an InGaAs (In fraction 0.125)/Al₀.₀₆₂₅Ga₀.₉₃₇₅As₀.₇₅P₀.₂₅ heterostructure on GaAs(001) was studied in HSE06+SOC, where its conduction-band edge of the second layer above that of the first layer equals 0.310 eV, its valence-band edge of the first layer above that of the second layer equals 0.169 eV, its calculated Eg(first layer) equals 1.09 eV and its calculated Eg(second layer) equals 1.57 eV. an InPSb (Sb fraction 0.3125)/InP heterostructure on InP(001) was studied in HSE06+SOC, where its conduction-band edge of the second layer above that of the first layer equals 0.0310 eV and its calculated Eg(second layer) equals 1.38 eV. Within r2SCAN, α-WSi₂ is found to have a mass per unit volume of 9.90 g/cc, an energy relative to competing phases of -101 meV/atom, an E_coh per atom of 6.08 eV/atom and a density of states at the Fermi level of 0.06 per eV per atom. Experiment gives it a density of 9.87 g/cm³ (tetragonal, theoretical density). Within r2SCAN+rVV10, ZrIr₃(110)/SrTa₂O₆(100) (remark: this method failed a lab check: work of separation) is found to have a W_sep of 1.72 J/m². Within r2SCAN+rVV10, Mg₃P₂O₈(011)/monoclinic HfZrO₄(102̄) [ferroelectric hafnia (210)] is found to have a W_sep of 1.27 J/m², a shortest interatomic distance across the interface of 1.90 Å and an interface dipole of -0.255 eV. Rh(100)/CaZrO₃(010), fit 2 was studied in r2SCAN+rVV10 (remark: this method failed a lab check: work of separation), where its W_sep equals 1.68 J/m². Within r2SCAN+rVV10, KHoS₂(101̄4)/BaSnO₃(100) is found to have a W_sep of 2.08 J/m², a shortest interatomic distance across the interface of 2.43 Å and an interface dipole of 0.477 eV. I-42d CdGeAs2(101) on F-43m CdSe(110) was studied in r2SCAN+rVV10, where its W_sep equals 0.591 J/m², its shortest interatomic distance across the interface equals 2.57 Å and its interface dipole equals -0.484 eV. Within r2SCAN, CaMg5Bi4 in P-3m1 is found to have a V/N of 29.0 Å3/atom. C2/c LiTa3O8(110) on Pm-3m BaSnO3(110) was studied in r2SCAN+rVV10 with HSE06 band edges, where its valence-band edge of the film above that of the substrate equals -0.515 eV and its conduction-band edge of the film above that of the substrate equals 1.81 eV. Within r2SCAN+rVV10, TiN(100)/RbTmO₂(0001) (remark: this method failed a lab check: work of separation) is found to have a W_sep of 0.255 J/m². Within r2SCAN+rVV10 with HSE06 band edges, SnO₂(100) contacted by K(110) (remark: this method failed a lab check: a barrier's change between two metals on one substrate) is found to have a ΦBn of -0.539 eV and a ΦBp of 3.39 eV. Within r2SCAN+rVV10, Ag(110)/LiO(101̄0) is found to have a shortest interatomic distance across the interface of 2.11 Å and an interface dipole of 1.02 eV. cubic GeTe(100)/ZnGa₂O₄(100) was studied in r2SCAN+rVV10, where its shortest interatomic distance across the interface equals 1.90 Å and its interface dipole equals -0.700 eV. Zn₈Pd₄Li in #139 was studied in r2SCAN, where its mass per unit volume equals 7.82 g/cc, its energy relative to competing phases equals 70 meV/atom, its E_coh per atom equals 2.67 eV/atom and its density of states at the Fermi level equals 0.32 per eV per atom. an In₀.₁₂₅Al₀.₆₂₅Ga₀.₂₅As₀.₃₁₂₅Sb₀.₆₈₇₅/AlGaSb (Al fraction 0.8125) heterostructure on GaSb(001) was studied in HSE06+SOC, where its conduction-band edge of the second layer above that of the first layer equals 0.159 eV, its valence-band edge of the first layer above that of the second layer equals -0.0339 eV, its calculated Eg(first layer) equals 1.25 eV and its calculated Eg(second layer) equals 1.37 eV.